[DFT (LDA)] AlRu4Ge5 (space group #38) (remark: doubtful: it includes the strain energy of another functional's geometry): energy of mixing from Ru2Al3 and Ru2Ge3 in the I4/mmm structure = -11.89 meV/atom